Relaxed structures from a DFT study of the ligand transfer F* + AlCl3 → Cl* + AlFCl2, which hands Cl to a top Al atom (originally bonded to 6 F) on α-AlF3(01-12) at its sixfold site

They can include metastable forms and reference structures, such as a clean host or a free molecule. Learned potentials proposed many of the starting structures, and made any amorphous part.

A slab (Al49Cl3F144), relaxed in r2SCAN+rVV10 with the first 56 atoms held:
196
Lattice="13.872 0 0 0.5614 13.8607 0 0 0 27.5" pbc="T T F"
F 6.68 0.451 6
F 13.616 0.451 6.001
F 3.353 3.916 6
F 10.285 3.914 6.001
F 6.958 7.379 6.001
F 13.898 7.383 6
F 3.633 10.847 6
F 10.57 10.849 6
F 1.965 0.369 7.363
F 8.901 0.369 7.363
F 3.991 1.794 7.396
F 10.927 1.794 7.397
F 5.574 3.834 7.363
F 12.509 3.834 7.362
F 0.663 5.26 7.395
F 7.6 5.259 7.396
F 2.246 7.3 7.363
F 9.181 7.299 7.362
F 4.272 8.725 7.396
F 11.207 8.725 7.395
F 5.854 10.765 7.363
F 12.791 10.765 7.363
F 0.944 12.19 7.396
F 7.88 12.19 7.396
Al 0.153 0.141 7.579
Al 7.089 0.141 7.579
Al 3.762 3.606 7.579
Al 10.697 3.606 7.58
Al 0.434 7.072 7.579
Al 7.37 7.071 7.579
Al 4.042 10.536 7.579
Al 10.978 10.537 7.579
Al 3.605 0.18 7.966
Al 10.541 0.18 7.967
Al 0.277 3.646 7.966
Al 7.214 3.645 7.967
Al 3.886 7.111 7.966
Al 10.822 7.111 7.965
Al 0.559 10.576 7.966
Al 7.494 10.576 7.966
F 6.93 1.913 8.076
F 13.866 1.913 8.076
F 2.002 3.298 8.083
F 8.938 3.297 8.086
F 3.603 5.378 8.076
F 10.539 5.378 8.075
F 5.611 6.763 8.085
F 12.546 6.763 8.082
F 7.211 8.843 8.075
F 14.147 8.843 8.077
F 2.283 10.227 8.084
F 9.219 10.228 8.083
F 3.883 12.308 8.076
F 10.819 12.308 8.077
F 5.891 13.693 8.084
F 12.827 13.693 8.084
F 4.151 3.335 9.417
F 0.809 6.816 9.42
F 7.745 6.809 9.425
F 4.419 10.268 9.426
F 11.351 10.268 9.423
F 8.017 13.738 9.421
F 1.077 13.752 9.441
F 11.061 3.363 9.462
F 3.315 0.605 9.616
F 10.24 0.618 9.608
F 6.917 4.072 9.619
F 13.818 4.054 9.604
F 3.566 7.533 9.614
F 10.511 7.521 9.619
F 7.18 11.001 9.615
F 14.12 10.965 9.621
F 2.135 4.067 10.822
F 5.463 0.611 10.909
F 12.398 0.593 10.948
F 0.679 2.009 10.949
F 7.602 2.022 10.887
F 9.071 4.074 10.943
F 4.275 5.477 10.883
F 11.211 5.482 10.941
F 5.728 7.53 10.871
F 12.669 7.548 10.89
F 0.949 8.932 10.931
F 7.878 8.952 10.884
F 2.409 10.977 10.889
F 9.341 11.003 10.888
F 4.579 12.404 10.888
F 11.495 12.409 10.863
Al 7.209 0.281 11.14
Al 3.878 3.737 11.131
Al 0.544 7.201 11.141
Al 7.48 7.212 11.142
Al 4.161 10.669 11.145
Al 11.095 10.675 11.141
Al 0.287 0.252 11.188
Al 10.824 3.742 11.219
Al 10.67 0.279 11.327
Al 0.421 3.753 11.311
Al 4.018 7.206 11.347
Al 3.75 0.274 11.357
Al 7.351 3.753 11.361
Al 10.951 7.217 11.36
Al 0.693 10.661 11.37
Al 7.627 10.68 11.352
F 3.484 2.042 11.613
F 10.422 2.03 11.621
F 5.592 3.422 11.607
F 12.56 3.407 11.63
F 7.087 5.517 11.616
F 14.014 5.512 11.559
F 2.265 6.87 11.607
F 9.193 6.897 11.617
F 3.772 8.967 11.619
F 10.691 8.983 11.608
F 5.876 10.345 11.617
F 12.806 10.339 11.62
F 7.37 12.443 11.618
F 14.309 12.404 11.595
F 2.58 13.771 11.581
F 9.477 13.802 11.568
F 0.077 0.575 12.924
F 6.972 0.747 12.897
F 3.559 4.195 12.876
F 14.113 7.575 12.913
F 7.15 7.684 12.877
F 3.848 11.132 12.883
F 10.798 11.155 12.882
F 0.923 3.676 13.014
F 10.563 4.147 12.973
F 4.135 0.019 13.082
F 7.707 3.484 13.081
F 4.405 6.926 13.068
F 11.34 6.977 13.073
F 1.07 10.402 13.1
F 8.01 10.405 13.074
F 11.474 13.82 13.055
F 12.714 4.264 14.307
F 2.138 0.698 14.446
F 11.172 2.088 14.353
F 4.258 2.152 14.447
F 5.702 4.121 14.428
F 7.853 5.633 14.424
F 2.372 7.541 14.373
F 9.299 7.616 14.391
F 4.535 9.068 14.404
F 11.48 9.094 14.392
F 5.994 11.033 14.436
F 8.162 12.55 14.381
Al 3.965 3.878 14.528
Al 7.564 7.366 14.527
Al 4.251 10.808 14.534
Al 11.197 10.819 14.532
F 12.938 11.05 14.462
F 1.295 12.507 14.504
Al 7.292 0.419 14.562
Al 0.631 7.364 14.581
Al 0.408 0.386 14.694
F 9.05 0.634 14.715
F 13.911 2.147 14.678
Al 10.968 3.875 14.708
Al 10.841 0.374 14.846
Al 0.531 3.851 14.784
F 0.923 5.62 14.818
Al 3.869 0.396 14.932
Al 7.483 3.88 14.915
Al 4.138 7.326 14.896
Al 11.055 7.357 14.901
Al 7.766 10.804 14.908
F 13.121 13.831 14.866
Al 0.842 10.804 14.957
F 5.673 0.069 15.101
F 7.134 2.074 15.127
F 2.303 3.544 15.112
F 9.255 3.55 15.089
F 3.812 5.519 15.129
F 10.733 5.595 15.099
F 5.934 7.033 15.106
F 12.862 7.061 15.12
F 7.435 9.009 15.148
F 2.642 10.456 15.133
F 9.565 10.49 15.091
F 4.114 12.457 15.13
F 0.53 8.998 15.163
F 11.037 12.465 15.174
F 11.573 3.503 16.372
F 3.642 0.796 16.528
F 13.987 3.687 16.52
F 7.179 4.291 16.498
F 3.803 7.735 16.472
F 10.766 7.817 16.475
F 0.527 11.164 16.548
F 7.503 11.267 16.483
Cl 0.408 0.758 17.018
Cl 10.951 0.876 17.054
Al 12.772 2.491 17.268
Cl 12.706 2.965 19.282

A slab (Al49Cl3F144), relaxed in r2SCAN+rVV10 with the first 56 atoms held:
196
Lattice="13.872 0 0 0.5614 13.8607 0 0 0 27.5" pbc="T T F"
F 6.68 0.451 6
F 13.616 0.451 6.001
F 3.353 3.916 6
F 10.285 3.914 6.001
F 6.958 7.379 6.001
F 13.898 7.383 6
F 3.633 10.847 6
F 10.57 10.849 6
F 1.965 0.369 7.363
F 8.901 0.369 7.363
F 3.991 1.794 7.396
F 10.927 1.794 7.397
F 5.574 3.834 7.363
F 12.509 3.834 7.362
F 0.663 5.26 7.395
F 7.6 5.259 7.396
F 2.246 7.3 7.363
F 9.181 7.299 7.362
F 4.272 8.725 7.396
F 11.207 8.725 7.395
F 5.854 10.765 7.363
F 12.791 10.765 7.363
F 0.944 12.19 7.396
F 7.88 12.19 7.396
Al 0.153 0.141 7.579
Al 7.089 0.141 7.579
Al 3.762 3.606 7.579
Al 10.697 3.606 7.58
Al 0.434 7.072 7.579
Al 7.37 7.071 7.579
Al 4.042 10.536 7.579
Al 10.978 10.537 7.579
Al 3.605 0.18 7.966
Al 10.541 0.18 7.967
Al 0.277 3.646 7.966
Al 7.214 3.645 7.967
Al 3.886 7.111 7.966
Al 10.822 7.111 7.965
Al 0.559 10.576 7.966
Al 7.494 10.576 7.966
F 6.93 1.913 8.076
F 13.866 1.913 8.076
F 2.002 3.298 8.083
F 8.938 3.297 8.086
F 3.603 5.378 8.076
F 10.539 5.378 8.075
F 5.611 6.763 8.085
F 12.546 6.763 8.082
F 7.211 8.843 8.075
F 14.147 8.843 8.077
F 2.283 10.227 8.084
F 9.219 10.228 8.083
F 3.883 12.308 8.076
F 10.819 12.308 8.077
F 5.891 13.693 8.084
F 12.827 13.693 8.084
F 4.142 3.337 9.423
F 11.074 3.343 9.426
F 0.811 6.801 9.419
F 7.746 6.807 9.425
F 4.424 10.264 9.42
F 11.352 10.27 9.422
F 8.036 13.735 9.42
F 1.08 13.754 9.458
F 3.284 0.62 9.604
F 10.245 0.604 9.62
F 6.899 4.069 9.616
F 13.841 4.052 9.619
F 3.574 7.531 9.616
F 10.506 7.533 9.614
F 7.18 10.999 9.616
F 14.117 10.997 9.614
F 5.465 0.604 10.843
F 12.403 0.602 10.938
F 0.674 2.01 10.938
F 7.604 2.017 10.89
F 2.133 4.058 10.877
F 9.062 4.066 10.878
F 4.274 5.477 10.891
F 11.208 5.484 10.883
F 5.735 7.526 10.881
F 12.67 7.53 10.876
F 0.947 8.94 10.866
F 7.882 8.949 10.889
F 2.414 10.986 10.872
F 9.341 10.995 10.881
F 4.57 12.408 10.861
F 11.491 12.412 10.883
Al 7.212 0.278 11.136
Al 3.88 3.738 11.138
Al 10.816 3.743 11.145
Al 0.55 7.206 11.136
Al 7.488 7.209 11.142
Al 4.161 10.669 11.134
Al 11.097 10.674 11.14
Al 0.282 0.27 11.217
Al 3.752 0.279 11.308
Al 0.696 10.666 11.347
Al 10.685 0.281 11.36
Al 0.415 3.743 11.359
Al 7.352 3.748 11.351
Al 4.021 7.208 11.353
Al 10.958 7.212 11.352
Al 7.631 10.678 11.354
F 3.507 2.035 11.616
F 10.422 2.047 11.614
F 5.598 3.42 11.612
F 12.531 3.427 11.618
F 7.099 5.509 11.617
F 14.034 5.511 11.601
F 2.269 6.885 11.61
F 9.203 6.887 11.612
F 3.776 8.971 11.615
F 10.704 8.975 11.611
F 12.811 10.344 11.606
F 5.878 10.352 11.612
F 7.377 12.443 11.612
F 14.324 12.418 11.623
F 2.584 13.795 11.613
F 9.484 13.818 11.608
F 6.883 0.735 12.882
F 3.573 4.178 12.886
F 10.5 4.215 12.878
F 7.179 7.673 12.88
F 14.117 7.668 12.873
F 3.863 11.142 12.87
F 10.779 11.135 12.874
F 4.224 0.022 13.018
F 0.035 0.68 12.967
F 0.819 3.519 13.071
F 7.735 3.474 13.072
F 4.409 6.927 13.071
F 11.344 6.944 13.071
F 1.093 10.353 13.054
F 8.004 10.419 13.081
F 11.609 13.859 13.073
F 2.197 0.68 14.312
F 1.244 12.491 14.323
F 9.052 0.631 14.385
F 11.187 2.148 14.379
F 5.716 4.098 14.401
F 12.649 4.12 14.416
F 0.941 5.621 14.425
F 7.864 5.611 14.418
F 2.399 7.572 14.415
F 9.328 7.566 14.421
F 4.55 9.07 14.378
F 11.471 9.078 14.416
F 12.937 11.029 14.383
F 8.122 12.549 14.437
Al 7.315 0.422 14.53
F 4.276 2.146 14.546
Al 3.977 3.908 14.54
Al 10.913 3.885 14.529
Al 7.588 7.35 14.53
Al 0.652 7.355 14.526
Al 4.254 10.797 14.522
Al 11.199 10.816 14.522
F 5.993 11.034 14.455
Al 0.434 0.367 14.705
Al 3.898 0.382 14.773
Al 10.825 0.406 14.911
Al 0.539 3.871 14.91
Al 7.487 3.869 14.91
Al 4.159 7.342 14.91
Al 11.095 7.331 14.918
Al 0.833 10.801 14.882
Al 7.767 10.791 14.931
F 5.657 0.12 15.13
F 12.588 0.079 15.072
F 0.244 2.103 15.068
F 7.178 2.062 15.13
F 2.361 3.567 15.117
F 9.279 3.57 15.093
F 3.858 5.543 15.145
F 10.78 5.533 15.133
F 5.959 7.028 15.096
F 12.894 7.029 15.095
F 0.526 8.997 15.126
F 7.46 8.995 15.137
F 2.641 10.481 15.099
F 9.566 10.497 15.095
F 4.122 12.489 15.051
F 11.062 12.461 15.129
F 0.961 0.069 16.418
F 3.496 0.68 16.493
F 0.263 4.292 16.494
F 7.158 4.268 16.488
F 3.88 7.783 16.486
F 10.802 7.754 16.497
F 0.518 11.219 16.459
F 7.477 11.211 16.512
Cl 10.407 0.979 16.936
Al 2.234 0.095 17.631
Cl 3.374 12.028 18.15
Cl 1.867 1.619 18.975

A slab (Al49Cl3F144), relaxed in r2SCAN+rVV10 with the first 56 atoms held:
196
Lattice="13.872 0 0 0.5614 13.8607 0 0 0 27.5" pbc="T T F"
F 6.68 0.451 6
F 13.616 0.451 6.001
F 3.353 3.916 6
F 10.285 3.914 6.001
F 6.958 7.379 6.001
F 13.898 7.383 6
F 3.633 10.847 6
F 10.57 10.849 6
F 1.965 0.369 7.363
F 8.901 0.369 7.363
F 3.991 1.794 7.396
F 10.927 1.794 7.397
F 5.574 3.834 7.363
F 12.509 3.834 7.362
F 0.663 5.26 7.395
F 7.6 5.259 7.396
F 2.246 7.3 7.363
F 9.181 7.299 7.362
F 4.272 8.725 7.396
F 11.207 8.725 7.395
F 5.854 10.765 7.363
F 12.791 10.765 7.363
F 0.944 12.19 7.396
F 7.88 12.19 7.396
Al 0.153 0.141 7.579
Al 7.089 0.141 7.579
Al 3.762 3.606 7.579
Al 10.697 3.606 7.58
Al 0.434 7.072 7.579
Al 7.37 7.071 7.579
Al 4.042 10.536 7.579
Al 10.978 10.537 7.579
Al 3.605 0.18 7.966
Al 10.541 0.18 7.967
Al 0.277 3.646 7.966
Al 7.214 3.645 7.967
Al 3.886 7.111 7.966
Al 10.822 7.111 7.965
Al 0.559 10.576 7.966
Al 7.494 10.576 7.966
F 6.93 1.913 8.076
F 13.866 1.913 8.076
F 2.002 3.298 8.083
F 8.938 3.297 8.086
F 3.603 5.378 8.076
F 10.539 5.378 8.075
F 5.611 6.763 8.085
F 12.546 6.763 8.082
F 7.211 8.843 8.075
F 14.147 8.843 8.077
F 2.283 10.227 8.084
F 9.219 10.228 8.083
F 3.883 12.308 8.076
F 10.819 12.308 8.077
F 5.891 13.693 8.084
F 12.827 13.693 8.084
F 4.136 3.341 9.426
F 11.075 3.336 9.42
F 0.815 6.799 9.42
F 7.743 6.807 9.423
F 4.429 10.269 9.42
F 1.096 13.733 9.423
F 8.026 13.738 9.425
F 11.343 10.288 9.459
F 3.29 0.604 9.615
F 10.231 0.588 9.619
F 6.897 4.067 9.616
F 13.839 4.065 9.616
F 3.573 7.534 9.616
F 10.509 7.532 9.613
F 7.199 10.998 9.62
F 14.108 11.016 9.604
F 2.418 11 10.842
F 5.453 0.602 10.875
F 12.397 0.594 10.874
F 0.666 2.012 10.891
F 7.598 2.017 10.887
F 2.127 4.061 10.884
F 9.061 4.064 10.877
F 4.273 5.483 10.889
F 11.212 5.474 10.864
F 5.733 7.53 10.883
F 12.678 7.522 10.871
F 0.962 8.945 10.863
F 7.883 8.947 10.887
F 9.355 10.997 10.943
F 4.557 12.414 10.887
F 11.497 12.404 10.934
Al 0.272 0.274 11.137
Al 7.206 0.277 11.144
Al 3.879 3.744 11.143
Al 10.814 3.741 11.137
Al 0.553 7.204 11.134
Al 7.489 7.208 11.141
Al 4.165 10.674 11.134
Al 11.107 10.665 11.218
Al 3.744 0.283 11.35
Al 10.961 7.201 11.346
Al 0.705 10.676 11.308
Al 10.678 0.277 11.356
Al 0.412 3.743 11.354
Al 7.349 3.747 11.353
Al 4.022 7.213 11.354
Al 7.637 10.677 11.363
F 3.49 2.044 11.618
F 10.426 2.044 11.601
F 5.594 3.422 11.613
F 12.533 3.419 11.61
F 7.096 5.509 11.612
F 14.039 5.506 11.615
F 2.269 6.886 11.61
F 9.204 6.877 11.605
F 3.768 8.979 11.612
F 10.716 8.952 11.623
F 12.849 10.331 11.614
F 5.875 10.354 11.61
F 7.373 12.442 11.615
F 14.331 12.433 11.615
F 2.551 13.816 11.612
F 9.483 13.821 11.615
F 6.882 0.74 12.879
F 13.836 0.714 12.886
F 3.571 4.208 12.882
F 10.511 4.207 12.871
F 7.173 7.67 12.875
F 14.131 7.677 12.869
F 3.837 11.136 12.879
F 1.178 10.428 13.019
F 10.861 11.073 12.969
F 4.13 0.011 13.071
F 11.09 0.044 13.064
F 0.799 3.457 13.072
F 7.732 3.477 13.072
F 4.389 6.949 13.081
F 11.359 6.889 13.051
F 7.995 10.405 13.081
F 11.514 9.026 14.328
F 13.022 11.083 14.317
F 2.107 0.637 14.393
F 9.045 0.661 14.358
F 4.255 2.148 14.421
F 11.2 2.149 14.387
F 5.719 4.1 14.424
F 12.66 4.097 14.419
F 0.941 5.603 14.368
F 7.866 5.611 14.418
F 9.333 7.562 14.38
F 4.507 9.083 14.418
F 5.998 11.026 14.423
F 8.147 12.55 14.433
Al 0.368 0.448 14.54
Al 7.305 0.421 14.529
Al 3.979 3.887 14.532
Al 10.914 3.888 14.526
Al 0.645 7.33 14.523
Al 7.594 7.349 14.523
F 2.384 7.565 14.473
Al 4.266 10.817 14.526
F 1.225 12.547 14.565
Al 11.259 10.761 14.708
Al 0.849 10.779 14.776
Al 3.877 0.404 14.907
Al 10.792 0.414 14.898
Al 0.551 3.88 14.912
Al 7.487 3.866 14.918
Al 4.163 7.328 14.932
Al 11.098 7.334 14.881
Al 7.783 10.791 14.924
F 0.509 9.026 15.038
F 5.67 0.103 15.103
F 12.614 0.111 15.108
F 7.179 2.065 15.135
F 2.35 3.564 15.101
F 9.285 3.565 15.085
F 3.852 5.531 15.144
F 10.791 5.531 15.123
F 5.958 7.026 15.087
F 12.904 7.011 15.094
F 7.459 8.985 15.139
F 2.609 10.515 15.13
F 9.549 10.473 15.084
F 4.122 12.46 15.125
F 11.066 12.505 15.06
F 0.25 2.079 15.156
F 11.791 10.471 16.425
F 3.545 0.801 16.486
F 0.267 4.335 16.483
F 7.194 4.284 16.498
F 10.786 7.748 16.46
F 3.898 7.765 16.512
F 0.452 11.063 16.501
F 7.45 11.208 16.498
Cl 10.401 0.962 16.932
Al 13.071 10.443 17.63
Cl 13.653 8.5 18.09
Cl 12.728 11.907 19.045
